Simulation summary

compound & symmetry & method & volume [Å³/atom] \\
\hline
GaPa₄Se₃ & Pm3̄m, No. 221 & DFT-r2SCAN & 24.2 \\
VPd₂Au & I4/mmm, No. 139 & DFT-r2SCAN & 15.3 \\
Mg₃Mo & Cmcm, No. 63 & DFT-r2SCAN & 18.9 \\
MgNb2RuSe6 & P2/m & r2SCAN+rVV10 & 19.9 \\
ZrOSe & P4/nmm, No. 129 & vdW-DF-cx & 16.5 \\
Rh₂SiSe₅ & Pnnm, No. 58 & r2SCAN+rVV10 & 20.5 \\
CaFeMoO₄ & Pmc2₁, No. 26 & r2SCAN+U & 11.3 \\
KSr5Ru3Ta2O18 & R3 & DFT-r2SCAN & 13.1 \\
LaYNi₂Te₅ & P4mm, No. 99 & r2SCAN+rVV10 & 26.0 \\
Ti₂AsF & I4/mmm, No. 139 & r2SCAN+rVV10 & 13.8 \\
ScVMoO₇ & R3m, No. 160 & r2SCAN+rVV10 & 13.8 \\
Zr₂CrB₂ & P4/mbm, No. 127 & DFT-r2SCAN & 13.3 \\